First-principles data

Compound  System  Theory  Remark  d(N–O) at the transition state for the bond being cleaved [Å]  Transition-state net Bader charge of the adsorbate [e]  ZPE correction to the forward barrier [eV]
N2O* → N2* + O* step on ruthenium(0001) carrying 3.1 preadsorbed N,N'-dimethylacetamidinate (Me-amd) ligands per nm²  1.59 nm² cell, Me-amd: N,N'-dimethylacetamidinate  rev-vdW-DF2  the saddle has no imaginary mode on a rigid slab; the saddle is mainly another motion than the bond's breaking  1.38  -1.05  0.00